- short-circuited Ru/wz-AlN/Ru heterostructure with all layers (0001)-oriented, 8 cation planes thick, hcp Ru strained to fit the film, abrupt single-domain model: PBEsol with a finer k-mesh on r2SCAN+rVV10 geometries (remark: the same calculation in r2SCAN+rVV10 missed its lab check; sensitive to the k-mesh; includes any change in the interface's bonding) change in electron Schottky barrier height on polarization reversal (P away from minus toward the electrode) -0.13 eV
- polar Pca2_1 Hf0.5Zr0.5O2(111) slab between the (0001) faces of two ruthenium electrodes shorted together, 6 cation planes thick, ordered alloy, hcp Ru strained to fit the film, abrupt single-domain model, polarization counted from cubic fluorite, with 1/2 O removed and 1/2 N added for each outermost cation at its top interface, at the bottom electrode: LDA on r2SCAN+rVV10 geometries (remark: the same calculation in r2SCAN+rVV10 missed its lab check; includes any change in the interface's bonding) change in electron Schottky barrier height on polarization reversal (P away from minus toward the electrode) -0.23 eV
- shorted ferroelectric capacitor with P4mm PbTiO3(001) meeting the terminal Rh plane of RhAl(001) at both interfaces, 16 cation planes thick, ending in TiO2 below and PbO above, CsCl-type RhAl strained to fit the film, abrupt single-domain model, at the bottom electrode: LDA on r2SCAN+rVV10 geometries (remark: the same calculation in r2SCAN+rVV10 missed its lab check; the electrode is strained by up to 7.8%; carriers spilled into the film in r2SCAN+rVV10, so barriers and fields reflect a pinned band edge, not the interface; includes any change in the interface's bonding) change in electron Schottky barrier height on polarization reversal (P away from minus toward the electrode) 1.10 eV
- polar o-phase (Pca21) Hf0.5Zr0.5O2 (001) layer between two grounded Si-terminated CoSi2 (001) contacts, 10 cation layers thick, ordered alloy, fluorite-type CoSi2 strained to match the film, abrupt interfaces, single domain, polarization referenced to cubic fluorite: r2SCAN+rVV10 (remark: this method missed its lab check; the electrode is strained by up to 5.1%; includes any change in the interface's bonding) change in electron Schottky barrier height on polarization reversal (P away from minus toward the electrode) 0.05 eV, switching-induced shift of the electron injection barrier, extrapolated to a thick film (P away from minus toward the electrode) 0.05 eV, λ_eff of the electrode/film interface 0.004 Å
- shorted ferroelectric capacitor whose RuO2(110) electrodes meet the P4mm BaTiO3(001) film with their O planes, 11 cation planes thick, ending in TiO2, rutile RuO2 strained to fit the film, abrupt single-domain model: LDA on r2SCAN+rVV10 geometries (remark: the same calculation in r2SCAN+rVV10 missed its lab check; sensitive to spin; includes any change in the interface's bonding) change in electron Schottky barrier height on polarization reversal (P away from minus toward the electrode) 0.04 eV
- short-circuited TiN(111)/AlN(0001)/TiN(111) capacitor with a wurtzite film and Ti-terminated electrodes, film: 6 cation layers, single domain, electrodes: cubic (B1) TiN strained to film, interfaces: abrupt: r2SCAN+rVV10 (remark: this method missed its lab check; the film is so thin that its interfaces distort its middle; sensitive to spin; includes any change in the interface's bonding) change in electron Schottky barrier height on polarization reversal (P away from minus toward the electrode) -0.31 eV, switching-induced shift of the electron injection barrier, extrapolated to a thick film (P away from minus toward the electrode) -0.31 eV, λ_eff of the electrode/film interface -0.010 Å
- a shorted capacitor of tetragonal (P4mm) KNbO3 (001) between Rh-ended RhAl(001) electrodes, 17 cation planes thick, ending in KO, CsCl-type RhAl strained to fit the film, abrupt single-domain model: RPBE on r2SCAN+rVV10 geometries (remark: the same calculation in r2SCAN+rVV10 missed its lab check; the electrode is strained by up to 5.6%; carriers spilled into the film in r2SCAN+rVV10, so barriers and fields reflect a pinned band edge, not the interface; includes any change in the interface's bonding) change in electron Schottky barrier height on polarization reversal (P away from minus toward the electrode) 0.82 eV
- a shorted capacitor of wurtzite Al0.75Sc0.25N (0001) between B-ended ZrB2(0001) electrodes, 8 cation planes thick, ordered alloy with zigzag chains of the rarer cation, AlB2-type ZrB2 strained to fit the film, abrupt single-domain model: PBEsol on r2SCAN+rVV10 geometries (remark: the same calculation in r2SCAN+rVV10 missed its lab check; includes any change in the interface's bonding) change in electron Schottky barrier height on polarization reversal (P away from minus toward the electrode) -1.11 eV
- polar Pca2_1 Hf0.5Zr0.5O2(001) slab between the (110) faces of two tungsten electrodes shorted together, 8 cation planes thick, ordered alloy, bcc W strained to fit the film, abrupt single-domain model, polarization counted from cubic fluorite, with 1/6 O added for each outermost cation at its top interface, at the top electrode: PBEsol with a finer k-mesh on r2SCAN+rVV10 geometries (remark: the same calculation in r2SCAN+rVV10 missed its lab check; includes any change in the interface's bonding) change in electron Schottky barrier height on polarization reversal (P away from minus toward the electrode) -0.25 eV
- short-circuited Pt/KNbO3/Pt heterostructure (tetragonal P4mm film, all layers (001)-oriented), 17 cation planes thick, ending in KO, fcc Pt strained to fit the film, abrupt single-domain model: PBEsol on r2SCAN+rVV10 geometries (remark: the same calculation in r2SCAN+rVV10 missed its lab check; a band edge may be pinned at the Fermi level; includes any change in the interface's bonding) change in electron Schottky barrier height on polarization reversal (P away from minus toward the electrode) 0.76 eV
- wurtzite Al0.67Sc0.33N(0001) capacitor with short-circuited Ir(110) electrodes, thickness 8 cation planes, cation-ordered alloy (zigzag chains of the less abundant cation), fcc-Ir strained in plane to the ferroelectric, atomically sharp interfaces, monodomain: PBEsol with a finer k-mesh on r2SCAN+rVV10 geometries (remark: the same calculation in r2SCAN+rVV10 missed its lab check; includes any change in the interface's bonding) change in electron Schottky barrier height on polarization reversal (P away from minus toward the electrode) 0.57 eV
- a shorted capacitor of wurtzite Al0.75Sc0.25N (0001) between C-ended TaC(111) electrodes, 8 cation planes thick, ordered alloy with zigzag chains of the rarer cation, rock-salt TaC strained to fit the film, abrupt single-domain model: PBEsol on r2SCAN+rVV10 geometries (remark: the same calculation in r2SCAN+rVV10 missed its lab check; includes any change in the interface's bonding) change in electron Schottky barrier height on polarization reversal (P away from minus toward the electrode) -0.70 eV
- a shorted capacitor of polar (Pca21) Hf0.5Zr0.5O2 (001) between W-ended WN(0001) electrodes, 8 cation planes thick, ordered alloy, NiAs-type WN strained to fit the film, abrupt single-domain model, polarization counted from cubic fluorite: spin-polarized r2SCAN+rVV10 on geometries relaxed without spin (remark: the same calculation in r2SCAN+rVV10 missed its lab check; the electrode is strained by up to 7.2%; includes any change in the interface's bonding) change in electron Schottky barrier height on polarization reversal (P away from minus toward the electrode) 0.07 eV
- short-circuited SrRuO3/KNbO3/SrRuO3 (001) capacitor with a tetragonal P4mm film and RuO2-terminated electrodes, single-domain KO-terminated slab, 17 cation layers thick, cubic perovskite SrRuO3 constrained to the slab's in-plane lattice, abrupt contacts: LDA on r2SCAN+rVV10 geometries (remark: the same calculation in r2SCAN+rVV10 missed its lab check; sensitive to spin; a band edge may be pinned at the Fermi level; includes any change in the interface's bonding) change in electron Schottky barrier height on polarization reversal (P away from minus toward the electrode) 0.81 eV
- CoAl/HfO2/CoAl capacitor (polar Pca2_1 (001) film, (110) electrodes, short-circuited), sharp-interface monodomain model, 8 cation planes, CoAl (CsCl prototype) strained to the film's in-plane cell, cubic fluorite reference for P: PBEsol with a finer k-mesh on r2SCAN+rVV10 geometries (remark: the same calculation in r2SCAN+rVV10 missed its lab check; the electrode is strained by up to 7.3%; includes any change in the interface's bonding) change in electron Schottky barrier height on polarization reversal (P away from minus toward the electrode) -0.83 eV
- wurtzite AlN (0001) film sandwiched between short-circuited SrO-terminated SrIrO3(001) electrodes, 8 cation monolayers, cubic SrIrO3 perovskite epitaxially strained to the film, atomically sharp interfaces, single domain: LDA on r2SCAN+rVV10 geometries (remark: the same calculation in r2SCAN+rVV10 missed its lab check; an electrode reconstructed; carriers spilled into the film in r2SCAN+rVV10, so barriers and fields reflect a pinned band edge, not the interface; includes any change in the interface's bonding) change in electron Schottky barrier height on polarization reversal (P away from minus toward the electrode) 2.77 eV
- short-circuited TiC(001)/KNbO3(001)/TiC(001) heterostructure with KNbO3 in the tetragonal P4mm phase, 17 cation planes thick, ending in KO, rock-salt TiC strained to fit the film, abrupt single-domain model: r2SCAN+rVV10 (remark: this method missed its lab check; the electrode is strained by up to 8.1%; sensitive to the k-mesh; carriers spilled into the film in r2SCAN+rVV10, so barriers and fields reflect a pinned band edge, not the interface; includes any change in the interface's bonding) change in electron Schottky barrier height on polarization reversal (P away from minus toward the electrode) 0.75 eV, switching-induced shift of the electron injection barrier, extrapolated to a thick film (P away from minus toward the electrode) 1.66 eV, λ_eff of the electrode/film interface 0.195 Å
- a shorted capacitor of tetragonal (P4mm) BaTiO3 (001) between RuO2-ended SrRuO3(001) electrodes, 17 cation planes thick, ending in BaO, cubic perovskite SrRuO3 strained to fit the film, abrupt single-domain model, with Sr in place of all the outermost cations at its top interface, at the bottom electrode: TASK on r2SCAN+rVV10 geometries (remark: the same calculation in r2SCAN+rVV10 missed its lab check; sensitive to spin; includes any change in the interface's bonding) change in electron Schottky barrier height on polarization reversal (P away from minus toward the electrode) 0.82 eV
- polar Pca2_1 Hf0.5Zr0.5O2(001) slab between the (110) faces of two molybdenum electrodes shorted together, 8 cation planes thick, ordered alloy, bcc Mo strained to fit the film, abrupt single-domain model, polarization counted from cubic fluorite, with W in place of all the outermost cations and 1 O added for each outermost cation at its top interface, at the bottom electrode: LDA on r2SCAN+rVV10 geometries (remark: the same calculation in r2SCAN+rVV10 missed its lab check; includes any change in the interface's bonding) change in electron Schottky barrier height on polarization reversal (P away from minus toward the electrode) 0.18 eV
- short-circuited MoN(0001)/HfO2(111)/MoN(0001) capacitor with a polar Pca2_1 film and N-terminated electrodes, sharp-interface monodomain model, 6 cation planes, MoN (NiAs prototype) strained to the film's in-plane cell, cubic fluorite reference for P: RPBE on r2SCAN+rVV10 geometries (remark: the same calculation in r2SCAN+rVV10 missed its lab check; the electrode is strained by up to 5.9%; an electrode reconstructed; includes any change in the interface's bonding) change in electron Schottky barrier height on polarization reversal (P away from minus toward the electrode) 0.20 eV
- wurtzite Al0.67Sc0.33N(0001) capacitor with short-circuited Al(111) electrodes, 8 cation planes thick, ordered alloy with zigzag chains of the rarer cation, fcc Al strained to fit the film, abrupt single-domain model, with 2/3 N added for each outermost cation at its top interface, at the top electrode: LDA on r2SCAN+rVV10 geometries (remark: the same calculation in r2SCAN+rVV10 missed its lab check; an electrode reconstructed; includes any change in the interface's bonding) change in electron Schottky barrier height on polarization reversal (P away from minus toward the electrode) -0.01 eV
- a shorted capacitor of polar (Pca21) HfO2 (001) between Nb-ended NbN(111) electrodes, 8 cation planes thick, rock-salt NbN strained to fit the film, abrupt single-domain model, polarization counted from cubic fluorite: RPBE on r2SCAN+rVV10 geometries (remark: the same calculation in r2SCAN+rVV10 missed its lab check; includes any change in the interface's bonding) change in electron Schottky barrier height on polarization reversal (P away from minus toward the electrode) -0.62 eV
- a shorted capacitor of tetragonal (P4mm) PbTiO3 (001) between SrO-ended SrRuO3(001) electrodes, 17 cation planes thick, ending in TiO2, at -3% biaxial strain, cubic perovskite SrRuO3 strained to fit the film, abrupt single-domain model: spin-polarized r2SCAN+rVV10 on geometries relaxed without spin (remark: the same calculation in r2SCAN+rVV10 missed its lab check; sensitive to spin; carriers spilled into the film in r2SCAN+rVV10, so barriers and fields reflect a pinned band edge, not the interface; includes any change in the interface's bonding) change in electron Schottky barrier height on polarization reversal (P away from minus toward the electrode) 2.40 eV
- a shorted capacitor of wurtzite Al0.67Sc0.33N (0001) between Pt(111) electrodes, 10 cation planes thick, ordered alloy with zigzag chains of the rarer cation, fcc Pt strained to fit the film, abrupt single-domain model: r2SCAN+rVV10 (remark: this method missed its lab check; includes any change in the interface's bonding) change in electron Schottky barrier height on polarization reversal (P away from minus toward the electrode) -0.32 eV, switching-induced shift of the electron injection barrier, extrapolated to a thick film (P away from minus toward the electrode) -0.31 eV, λ_eff of the electrode/film interface -0.013 Å
- short-circuited TiN(111)/Al0.67Sc0.33N(0001)/TiN(111) capacitor with a wurtzite film and Ti-terminated electrodes, 8 cation planes thick, ordered alloy with zigzag chains of the rarer cation, rock-salt TiN strained to fit the film, abrupt single-domain model, with 1/3 N removed for each outermost cation at its top interface, at the top electrode: LDA on r2SCAN+rVV10 geometries (remark: the same calculation in r2SCAN+rVV10 missed its lab check; the electrode is strained by up to 5.6%; a band edge may be pinned at the Fermi level; includes any change in the interface's bonding) change in electron Schottky barrier height on polarization reversal (P away from minus toward the electrode) -0.12 eV
- short-circuited Pd/BaTiO3/Pd heterostructure (tetragonal P4mm film, all layers (001)-oriented), 17 cation planes thick, ending in TiO2, fcc Pd strained to fit the film, abrupt single-domain model: PBEsol with a finer k-mesh on r2SCAN+rVV10 geometries (remark: the same calculation in r2SCAN+rVV10 missed its lab check; carriers spilled into the film in r2SCAN+rVV10, so barriers and fields reflect a pinned band edge, not the interface; includes any change in the interface's bonding) change in electron Schottky barrier height on polarization reversal (P away from minus toward the electrode) 0.48 eV
- wurtzite AlN(0001) capacitor with short-circuited Ag(111) electrodes, 8 cation layers thick, fcc Ag strained to match the film, abrupt interfaces, single domain: r2SCAN+rVV10 (remark: this method missed its lab check; the electrode is strained by up to 5.3%; an electrode reconstructed; includes any change in the interface's bonding) change in electron Schottky barrier height on polarization reversal (P away from minus toward the electrode) 1.28 eV, switching-induced shift of the electron injection barrier, extrapolated to a thick film (P away from minus toward the electrode) 1.35 eV, λ_eff of the electrode/film interface 0.044 Å
- short-circuited TaC(111)/AlN(0001)/TaC(111) capacitor with a wurtzite film and C-terminated electrodes, film: 8 cation layers, single domain, electrodes: cubic (B1) TaC strained to film, interfaces: abrupt: PBEsol on r2SCAN+rVV10 geometries (remark: the same calculation in r2SCAN+rVV10 missed its lab check; includes any change in the interface's bonding) change in electron Schottky barrier height on polarization reversal (P away from minus toward the electrode) -1.57 eV
- short-circuited TiN(111)/Hf0.5Zr0.5O2(001)/TiN(111) capacitor with a polar Pca2_1 film and Ti-terminated electrodes, 8 cation planes thick, ordered alloy, rock-salt TiN strained to fit the film, abrupt single-domain model, polarization counted from cubic fluorite, with 1/2 N added for each outermost cation at its top interface, at the bottom electrode: PBEsol with a finer k-mesh on r2SCAN+rVV10 geometries (remark: the same calculation in r2SCAN+rVV10 missed its lab check; a band edge is near the Fermi level in r2SCAN+rVV10, so carriers may spill into the film; includes any change in the interface's bonding) change in electron Schottky barrier height on polarization reversal (P away from minus toward the electrode) 0.28 eV
- short-circuited W/o-ZrO2/W heterostructure (polar Pca2_1 phase, all layers (111)-oriented), t = 6 cation planes, W (bcc) strained to film, abrupt, single-domain, P relative to Fm-3m fluorite: r2SCAN+rVV10 (remark: this method missed its lab check; the electrode is strained by up to 7.2%; includes any change in the interface's bonding) change in electron Schottky barrier height on polarization reversal (P away from minus toward the electrode) -0.17 eV, switching-induced shift of the electron injection barrier, extrapolated to a thick film (P away from minus toward the electrode) -0.15 eV, λ_eff of the electrode/film interface -0.021 Å
- wurtzite AlN (0001) film sandwiched between short-circuited RuO2-terminated SrRuO3(001) electrodes, 8 cation planes thick, cubic perovskite SrRuO3 strained to fit the film, single domain: LDA on r2SCAN+rVV10 geometries (remark: the same calculation in r2SCAN+rVV10 missed its lab check; an electrode reconstructed; an interface reacted; sensitive to spin; includes any change in the interface's bonding) change in electron Schottky barrier height on polarization reversal (P away from minus toward the electrode) 0.77 eV
- polar Pca2_1 ZrO2(001) slab between the (111) faces of two palladium electrodes shorted together, 8-cation-layer monodomain film, abrupt interfaces, face-centered cubic palladium strained to match, cubic fluorite as the polarization reference: RPBE on r2SCAN+rVV10 geometries (remark: the same calculation in r2SCAN+rVV10 missed its lab check; the electrode is strained by up to 5.9%; includes any change in the interface's bonding) change in electron Schottky barrier height on polarization reversal (P away from minus toward the electrode) -0.30 eV